GGA-PBE run on tetragonal ordered CdS0.5Se0.5 (P-4m2), (001) biaxial strain, ε = -3.6% finished: conduction-band effective mass = 0.08 m₀
GGA-PBEsol run on tetragonal Hf2ScKO6 (P4/mmm) (remark: doubtful) finished: conduction-band effective mass = 0.86 m₀
GGA-PBEsol run on thortveitite-type In2Ge2O7, +2% axial strain in the [010] direction finished: conduction-band effective mass = 0.23 m₀
r2SCAN+rVV10 run on trigonal Se (P3121), +3% biaxial (0001) strain at constant perpendicular cell length finished: conduction-band effective mass = 0.25 m₀
GGA-PBE run on trigonal ordered CuIn0.5Ga0.5O2 (P-3m1), (10-10) biaxial strain, ε = -1% finished: conduction-band effective mass = 0.46 m₀
r²SCAN run on monoclinic SnCoNa2O4 (C2/m), (001) biaxial strain, ε = +2% finished: conduction-band effective mass = 0.45 m₀
r2SCAN+rVV10 run on Sr2ZrSnO6 (C2/m) finished: conduction-band effective mass = 0.50 m₀
PW91 run on trigonal SnSi5C6 (P3m1), at p = 1.5 GPa finished: conduction-band effective mass = 0.42 m₀
GGA-PBEsol run on orthorhombic PdSrBaO3 (Imm2) finished: conduction-band effective mass = 0.44 m₀
revPBE run on ScInN2 (R-3m) finished: conduction-band effective mass = 0.73 m₀
GGA-PBE run on monoclinic GeSi2N4 (Pm), (100) biaxial strain, ε = +1.2% finished: conduction-band effective mass = 0.40 m₀
r2SCAN+D3(BJ) run on alpha-Rh2O3, (0001) biaxial strain, ε = +2% finished: conduction-band effective mass = 2.19 m₀
r²SCAN run on rhombohedral ZnBeS2 (R3m) finished: conduction-band effective mass = 0.40 m₀
GGA-PBE run on tetragonal PbCsClBr2 (P4/mmm) finished: conduction-band effective mass = 0.23 m₀
GGA-PBE run on tetragonal ZrOS (P4/nmm), (001) biaxial strain, ε = -0.75% finished: conduction-band effective mass = 0.43 m₀
SCAN run on WTe2, sheet, -3% uniaxial strain along a shortest lattice vector finished: conduction-band effective mass = 0.42 m₀